Formula	System	Theory	Remark	Fermi level above the amorphous In3GaZn2O8 VBM at which charge states +1 and 0 have equal formation energy [eV]	EC − Et (+1/0, a-In3GaZn2O8) [eV]	Fermi level above the amorphous HfO2 VBM at which charge states +1 and 0 have equal formation energy [eV]	EC − Et (+1/0, a-HfO2) [eV]
interstitial O near the interface of amorphous HfO2 on amorphous In3GaZn2O8	4.3 Å into the amorphous In3GaZn2O8 from interface 2, bonded to 2 In + 2 Zn at charge +2, bonded to 3 In + 1 Zn at charge -2	hybrid DFT (HSE06)	one site in one model; a metastable level; the glass itself may hold the carrier; the defect moves or rebonds away from this site; this method missed its lab check	1.36	0.90	1.50	4.06